First-principles data

cubic Ir1 La1 P1 (P213, No. 198); r²SCAN; nearest-neighbour bond length d(Ir–P): 2.31 Å; nearest-neighbour bond length d(La–P): 2.98 Å
triclinic Br8 Co2 Rb1 Sr1 (P-1, No. 2); r2SCAN+U+rVV10; nearest-neighbour bond length d(Co–Br): 2.39 Å; nearest-neighbour bond length d(Sr–Br): 3.02 Å; nearest-neighbour bond length d(Rb–Br): 3.54 Å
Cs2PCl7 (Fm-3m); r2SCAN+rVV10; nearest-neighbour bond length d(P–Cl): 2.19 Å; nearest-neighbour spacing d(Cl–Cl): 3.02 Å; nearest-neighbour bond length d(Cs–Cl): 3.71 Å
monoclinic S2 Se3 Sr6 Te1 (C2/m, No. 12); r2SCAN+rVV10; nearest-neighbour bond length d(Sr–S): 3.03 Å; nearest-neighbour bond length d(Sr–Se): 3.05 Å; nearest-neighbour bond length d(Sr–Te): 3.20 Å
trigonal Mn1 O6 Ta1 V1 (P-31c, No. 163); r2SCAN+U; nearest-neighbour bond length d(V–O): 1.88 Å; nearest-neighbour bond length d(Ta–O): 1.98 Å; nearest-neighbour bond length d(Mn–O): 2.18 Å
tetragonal Cr1 Pt2 V1 (P4/mmm, No. 123); r²SCAN; nearest-neighbour bond length d(Cr–Pt): 2.72 Å; nearest-neighbour bond length d(V–Pt): 2.72 Å
YSc2Ga6 (P6/mmm); r²SCAN; nearest-neighbour spacing d(Ga–Ga): 2.41 Å; nearest-neighbour bond length d(Sc–Ga): 3.02 Å; nearest-neighbour bond length d(Y–Ga): 3.05 Å
orthorhombic Cu1 F7 Tl1 Zr1 (Cmcm, No. 63); r2SCAN+U; nearest-neighbour bond length d(Cu–F): 1.95 Å; nearest-neighbour bond length d(Zr–F): 2.03 Å; nearest-neighbour bond length d(Tl–F): 2.82 Å